With r2SCAN meta-GGA, we obtain for an O atom (bonded to 1 In, 1 Ga and 2 Zn at 1.86 to 2.36 Å) in amorphous In-Ga-Zn-O (In:Ga:Zn = 1:3:6) (defect-free quenched configuration #4) (remark: such values missed their lab check; a learned potential made the glass; the sign means little, as η is near 1) a ¹⁷O quadrupole coupling C_Q (eQV_zz/h) of 1.79 MHz and an electric field gradient asymmetry parameter of 0.90.

Calculations on an O atom (bonded to 2 In, 1 Ga and 1 Zn; 3.80 Å from the defect) at interstitial H (charge +1; as a hydroxyl; nearest metals Zn at 2.5 Å, In at 2.6 Å, Ga at 2.6 Å, Zn at 2.6 Å and Zn at 2.8 Å) in InGaZnO4 (amorphous, low density, 4.75 g/cm³) with HSE06 on r²SCAN geometries (remark: such values missed their lab check; a learned potential made the glass; includes a lasting rearrangement of the glass) yield a ¹⁷O quadrupole coupling C_Q (eQV_zz/h) of 1.54 MHz.

Calculations on an O atom (bonded to 3 In and 1 Zn; 2.80 Å from the defect) at interstitial H (charge -1; as H on metal; nearest metals In at 1.7 Å, In at 1.9 Å, In at 2.7 Å, In at 2.8 Å and In at 3.4 Å) in a-InZnO (In:Zn = 1:1) with HSE06 on r²SCAN geometries (remark: such values missed their lab check; a learned potential made the glass; usually not the lowest form at this charge) yield a ¹⁷O quadrupole coupling C_Q (eQV_zz/h) of 2.61 MHz.

Calculations on an O atom (bonded to 2 In and 1 Ga at 1.89 to 2.21 Å) in a-InGaO (In:Ga = 1:1) (defect-free quenched configuration #2) with r²SCAN with semicore states (remark: such values missed their lab check; a learned potential made the glass) yield a ¹⁷O quadrupole coupling C_Q (eQV_zz/h) of 2.87 MHz.

Calculations on an O atom (bonded to 2 In and 2 Zn at 1.94 to 2.23 Å) in amorphous In-Ga-Zn-O (In:Ga:Zn = 4:2:3) (defect-free quenched configuration #5) with r2SCAN meta-GGA (remark: such values missed their lab check; a learned potential made the glass) yield a ¹⁷O quadrupole coupling C_Q (eQV_zz/h) of -1.52 MHz and an electric field gradient asymmetry parameter of 0.63.

With LAK on r²SCAN geometries, we obtain for an O atom (bonded to 1 Ga and 3 Zn; 3.02 Å from the defect) at an O vacancy (charge +2; the missing O was bonded to 1 In, 2 Ga and 1 Zn; nearest metals Ga at 2.1 Å, Ga at 2.2 Å, In at 2.7 Å, Ga at 3.0 Å and Zn at 3.1 Å) in amorphous In-Ga-Zn-O (In:Ga:Zn = 2:1:1) (remark: such values missed their lab check; a learned potential made the glass; includes a lasting rearrangement of the glass) a ¹⁷O quadrupole coupling C_Q (eQV_zz/h) of 3.29 MHz.

With LAK on r²SCAN geometries, we obtain for an O atom (bonded to 4 In; 3.09 Å from the defect) at interstitial H (charge -1; as H on metal; nearest metals In at 1.9 Å, In at 2.0 Å, In at 2.8 Å, In at 2.8 Å and In at 3.3 Å) in In2O3 (amorphous) (remark: such values missed their lab check; a learned potential made the glass; usually not the lowest form at this charge) a ¹⁷O quadrupole coupling C_Q (eQV_zz/h) of 1.00 MHz.

Calculations on an O atom (bonded to 1 In, 2 Ga and 1 Zn at 1.92 to 2.26 Å) in amorphous In-Ga-Zn-O (In:Ga:Zn = 2:2:1) (defect-free quenched configuration #2) with HSE06 on r²SCAN geometries (remark: such values missed their lab check; a learned potential made the glass) yield a ¹⁷O quadrupole coupling C_Q (eQV_zz/h) of -2.56 MHz.

With r2SCAN meta-GGA, we obtain for an O atom (bonded to 2 In and 1 Ga; 3.03 Å from the defect) at an O vacancy (charge 0; the missing O was bonded to 2 In, 1 Ga and 1 Zn; nearest metals In at 1.4 Å, Ga at 1.6 Å, In at 2.5 Å, Zn at 2.6 Å and Ga at 3.7 Å) in amorphous In-Ga-Zn-O (In:Ga:Zn = 1:3:2) (remark: such values missed their lab check; a learned potential made the glass) a ¹⁷O quadrupole coupling C_Q (eQV_zz/h) of 4.29 MHz and an electric field gradient asymmetry parameter of 0.62.

Calculations on an O atom (bonded to 1 In and 2 Ga at 1.82 to 2.18 Å) in amorphous In-Ga-Zn-O (In:Ga:Zn = 2:3:1) (defect-free quenched configuration #2) with LAK on r²SCAN geometries (remark: such values missed their lab check; a learned potential made the glass) yield a ¹⁷O quadrupole coupling C_Q (eQV_zz/h) of 4.72 MHz.

With HSE06 on r²SCAN geometries, we obtain for an O atom (bonded to 2 In and 2 Zn; 2.90 Å from the defect) at an O vacancy holding one H (charge -1; as H on metal; the missing O was bonded to 2 In, 1 Ga and 1 Zn; nearest metals In at 1.8 Å, In at 1.9 Å, In at 2.7 Å, In at 3.3 Å and Ga at 3.6 Å) in amorphous In-Ga-Zn-O (In:Ga:Zn = 5:1:3) (remark: such values missed their lab check; a learned potential made the glass; it may ionize in a larger cell; metals trap two of the electrons, and in HSE06 such forms are almost never as stable as charge +1) a ¹⁷O quadrupole coupling C_Q (eQV_zz/h) of -1.87 MHz.

Calculations on an O atom (bonded to 3 In and 1 Ga; 2.45 Å from the defect) at an O vacancy holding one H (charge +1; as H on metal; the missing O was bonded to 2 In and 2 Ga; nearest metals Ga at 1.8 Å, Ga at 2.0 Å, In at 2.3 Å, In at 2.4 Å and Ga at 3.4 Å) in amorphous In-Ga-Zn oxide (In:Ga:Zn = 4:1:1) with HSE06 on r²SCAN geometries (remark: such values missed their lab check; a learned potential made the glass) yield a ¹⁷O quadrupole coupling C_Q (eQV_zz/h) of 3.32 MHz.

With r2SCAN meta-GGA, we obtain for an O atom (bonded to 1 In and 3 Ga; to 1 In and 2 Ga without the defect; 3.31 Å from the defect) at interstitial H (charge -1; as H on metal; nearest metals Ga at 1.6 Å, Ga at 2.9 Å, Ga at 3.1 Å, In at 3.2 Å and In at 3.2 Å) in amorphous In-Ga-Zn-O (In:Ga:Zn = 1:4:1) (remark: such values missed their lab check; a learned potential made the glass; usually not the lowest form at this charge; includes a lasting rearrangement of the glass) a ¹⁷O quadrupole coupling C_Q (eQV_zz/h) of 2.78 MHz and an electric field gradient asymmetry parameter of 0.69.

With r2SCAN meta-GGA, we obtain for an O atom (bonded to 3 Ga at 1.82 to 1.97 Å) in a-GaZnO (Ga:Zn = 5:1) (defect-free quenched configuration #2) (remark: such values missed their lab check; a learned potential made the glass) a ¹⁷O quadrupole coupling C_Q (eQV_zz/h) of 4.88 MHz and an electric field gradient asymmetry parameter of 0.22.

Calculations on an O atom (bonded to 4 In; 3.67 Å from the defect) at interstitial H (charge +1; as a hydroxyl; nearest metals Zn at 2.6 Å, Zn at 2.6 Å, In at 2.6 Å, Zn at 2.8 Å and Zn at 2.8 Å) in amorphous In-Ga-Zn-O (In:Ga:Zn = 5:1:6) with LAK on r²SCAN geometries (remark: such values missed their lab check; a learned potential made the glass; includes a lasting rearrangement of the glass) yield a ¹⁷O quadrupole coupling C_Q (eQV_zz/h) of -2.23 MHz.

Calculations on an O atom (bonded to 2 In and 2 Zn; 3.54 Å from the defect) at interstitial H (charge -1; as H on metal; nearest metals Zn at 1.7 Å, Zn at 1.7 Å, Zn at 2.7 Å, In at 2.9 Å and Zn at 3.0 Å) in amorphous In-Ga-Zn-O (In:Ga:Zn = 1:1:2) with HSE06 on r²SCAN geometries (remark: such values missed their lab check; a learned potential made the glass; usually not the lowest form at this charge) yield a ¹⁷O quadrupole coupling C_Q (eQV_zz/h) of 4.57 MHz.

Calculations on an O atom (bonded to 3 In and 1 Zn; 3.20 Å from the defect) at interstitial H (charge -1; as H on metal; nearest metals Ga at 1.7 Å, In at 1.9 Å, In at 3.0 Å, Ga at 3.0 Å and In at 3.2 Å) in amorphous In-Ga-Zn-O (In:Ga:Zn = 2:1:2) with LAK on r²SCAN geometries (remark: such values missed their lab check; a learned potential made the glass; usually not the lowest form at this charge) yield a ¹⁷O quadrupole coupling C_Q (eQV_zz/h) of 1.73 MHz.

With LAK on r²SCAN geometries, we obtain for an O atom (bonded to 2 In and 2 Zn; 2.81 Å from the defect) at interstitial H (charge -1; as a hydroxyl; nearest metals Zn at 2.3 Å, Zn at 2.4 Å, In at 2.7 Å, Zn at 2.7 Å and Zn at 2.8 Å) in a-InZnO (In:Zn = 1:3) (remark: such values missed their lab check; a learned potential made the glass; it may ionize in a larger cell; metals trap two of the electrons, and in HSE06 such forms are almost never as stable as charge +1) a ¹⁷O quadrupole coupling C_Q (eQV_zz/h) of 1.75 MHz.

Calculations on an O atom (bonded to 3 In and 1 Zn; to 4 In without the defect; 3.56 Å from the defect) at interstitial H (charge -1; as a hydroxyl; nearest metals In at 2.7 Å, In at 2.8 Å, In at 2.8 Å, In at 2.8 Å and In at 2.9 Å) in a-InZnO (In:Zn = 5:1) with r2SCAN meta-GGA (remark: such values missed their lab check; a learned potential made the glass; metals trap two of the electrons, and in HSE06 such forms are almost never as stable as charge +1; includes a lasting rearrangement of the glass) yield a ¹⁷O quadrupole coupling C_Q (eQV_zz/h) of -1.44 MHz and an electric field gradient asymmetry parameter of 0.71.

Calculations on an O atom (bonded to 1 In, 1 Ga and 1 Zn; to 2 In, 1 Ga and 1 Zn without the defect; 3.05 Å from the defect) at an O vacancy holding one H (charge -1; as H on metal; the missing O was bonded to 1 In, 1 Ga and 2 Zn; nearest metals Zn at 1.9 Å, Ga at 1.9 Å, Zn at 2.4 Å, In at 3.2 Å and Ga at 3.4 Å) in amorphous In-Ga-Zn-O (In:Ga:Zn = 3:1:2) with LAK on r²SCAN geometries (remark: such values missed their lab check; a learned potential made the glass; it may ionize in a larger cell; metals trap two of the electrons, and in HSE06 such forms are almost never as stable as charge +1) yield a ¹⁷O quadrupole coupling C_Q (eQV_zz/h) of 3.87 MHz.

Calculations on an O atom (bonded to 1 Ga and 2 Zn; 3.99 Å from the defect) at interstitial H (charge +1; as a hydroxyl; nearest metals Zn at 2.3 Å, Ga at 2.4 Å, Ga at 2.8 Å, Zn at 3.0 Å and Zn at 3.1 Å) in amorphous Ga-Zn oxide (Ga:Zn = 1:2) with LAK on r²SCAN geometries (remark: such values missed their lab check; a learned potential made the glass; includes a lasting rearrangement of the glass) yield a ¹⁷O quadrupole coupling C_Q (eQV_zz/h) of 4.73 MHz.

With r²SCAN with semicore states, we obtain for an O atom (bonded to 2 In and 1 Zn at 1.99 to 2.18 Å) in a-InZnO (In:Zn = 1:2) (defect-free quenched configuration #1) (remark: such values missed their lab check; a learned potential made the glass) a ¹⁷O quadrupole coupling C_Q (eQV_zz/h) of 3.80 MHz.

Calculations on an O atom (bonded to 2 Ga and 1 Zn; 3.36 Å from the defect) at an O vacancy (charge +2; the missing O was bonded to 3 Ga; nearest metals Ga at 2.4 Å, Ga at 2.5 Å, Ga at 2.6 Å, Ga at 2.8 Å and Zn at 3.0 Å) in a-GaZnO (Ga:Zn = 2:1) with r2SCAN meta-GGA (remark: such values missed their lab check; a learned potential made the glass; includes a lasting rearrangement of the glass) yield a ¹⁷O quadrupole coupling C_Q (eQV_zz/h) of 5.04 MHz and an electric field gradient asymmetry parameter of 0.26.

Calculations on an O atom (bonded to 1 In and 2 Ga; 3.07 Å from the defect) at an O vacancy holding two H (charge 0; as two H on metals; the missing O was bonded to 4 Ga; nearest metals Ga at 1.6 Å, Ga at 2.1 Å, Ga at 2.3 Å, Ga at 2.3 Å and Ga at 3.2 Å) in a-InGaO (In:Ga = 1:2) with HSE06 on r²SCAN geometries (remark: such values missed their lab check; a learned potential made the glass) yield a ¹⁷O quadrupole coupling C_Q (eQV_zz/h) of 5.45 MHz.